Simulation summary

[RPBE ΔSCF on r2SCAN+rVV10 geometries] uncovered (111) face of rhodium, surface Rh atom (bonded to 9 Rh, and to Cl of the adsorbate; 0.1 Å above the adsorbate-free surface's top heavy atom; one of 4 alike) beside intact adsorbed NbCl5, adsorbed at an areal density of 1.01/nm² (remark: its lab check passed, but had no case like this; at best metastable, as a reacted form is lower): core-level Rh 3d5/2 binding energy (from the Fermi level, calibrated to one measured line) = 306.86 eV, core-level Rh 3d5/2 binding-energy shift (relative to the substrate's own line) = -0.36 eV